DFT results

| compound | symmetry | case | functional | remark | result |
|---|---|---|---|---|---|
| SnO2 | - | vanadium hopping between interstitial positions, rutile, triply positive, unpaired electrons: 2 | HSE06 hybrid DFT | this method missed its lab check | migration barrier (along [0 0 1]) 0.79 eV |
| GaSb | - | H migration by the interstitial mechanism, zinc-blende, charge +1 | r2SCAN meta-GGA | - | migration barrier (in all three dimensions) 0.55 eV |
| ZrO2 | - | Sb migration by the interstitial mechanism, monoclinic, charge +5 | r2SCAN meta-GGA | r2SCAN's barrier changed by -0.31 eV from the smaller supercell to the larger, so it may not be converged in the cell's size; this method missed its lab check | migration barrier (along [1 0 1]) 2.33 eV |
| CaF2 | No. 225 | Zr hopping between interstitial positions, fluorite-type, doubly positive, unpaired electrons: 2 | r2SCAN meta-GGA | r2SCAN's barrier changed by -0.58 eV from the smaller supercell to the larger, so it may not be converged in the cell's size; The lowest form's or the saddle's largest moves, in the smaller cell and then in HSE06, add up to over 0.8 Å, so HSE06's value is less sure | migration barrier (in all three dimensions) 3.32 eV |
| Al2O3 | - | Sn migration by the interstitial mechanism, corundum, charge 0 | r2SCAN meta-GGA | In r2SCAN a form with the displaced host atom further from the guest, or the host further rearranged, lies up to 0.4 eV below the lowest compact form; this method missed its lab check | migration barrier (in all three dimensions) 2.19 eV |
| HfSiO4 | No. 141 | H hopping between interstitial positions, zircon-type, singly positive | HSE06 hybrid DFT | - | migration barrier (along [0 0 1]) 0.39 eV |
| Si3N4 | P63/m | P migration by the interstitial mechanism, β-phase, charge -1 | HSE06 hybrid DFT | - | migration barrier (along [0 0 1]) 0.69 eV |
| YOF | R-3m | Ru migration by the interstitial mechanism, rhombohedral, charge +1, unpaired electrons: 1 | r2SCAN meta-GGA | The lowest form's or the saddle's largest moves, in the smaller cell and then in HSE06, add up to over 0.8 Å, so HSE06's value is less sure | migration barrier (within the (0 0 1) plane) 3.29 eV; upper bound on the migration barrier (in all three dimensions) 4.00 eV |
| AlN | No. 186 | vacancy-mediated Sc diffusion on the Al sublattice, wurtzite, triply negative | r2SCAN meta-GGA | - | migration barrier (within the (0 0 1) plane) 2.49 eV; top of the highest hop in which the guest moves 1.36 eV; upper bound on the migration barrier (in all three dimensions) 2.72 eV |
| Zr2Ni12P7 | P-6 | Ni migration by the interstitial mechanism, path: the easiest | r2SCAN on a learned potential's paths | - | migration barrier 2.64 eV |
| ZnGaInO4 | No. 10 | S hopping between interstitial positions, ordered crystalline, net charge 0 | HSE06 hybrid DFT | - | migration barrier (along [0 1 0]) 0.57 eV |
| ordered Hf0.5Zr0.5O2 | No. 7 | Cu hopping between interstitial positions, ordered ferroelectric, singly positive | r2SCAN meta-GGA | - | migration barrier (along [1 0 0]) 1.08 eV; upper bound on the migration barrier (within the (0 1 0) plane) 1.59 eV; upper bound on the migration barrier (in all three dimensions) 2.60 eV |
| TaLiO3 | No. 161 | Ag hopping between interstitial positions, rhombohedral, doubly positive, unpaired electrons: 1 | r2SCAN meta-GGA | - | migration barrier (within the (0 0 1) plane) 1.62 eV; upper bound on the migration barrier (in all three dimensions) 2.14 eV |
| WSe2 | No. 194 | K hopping between interstitial positions, bulk 2H, singly positive | HSE06 hybrid DFT | r2SCAN's barrier changed by -0.31 eV from the smaller supercell to the larger, so it may not be converged in the cell's size | migration barrier (within the (0 0 1) plane) 1.44 eV |
| ordered Ba0.5Sr0.5TiO3 | No. 107 | O vacancy migration, ion charge: -2, path: the easiest | HSE06 on a learned potential's paths | - | migration barrier 0.40 eV |
| ZrSiO4 | No. 141 | Ga hopping between interstitial positions, zircon-type, triply positive | r2SCAN meta-GGA | - | migration barrier (along [0 0 1]) 0.30 eV; upper bound on the migration barrier (in all three dimensions) 1.78 eV |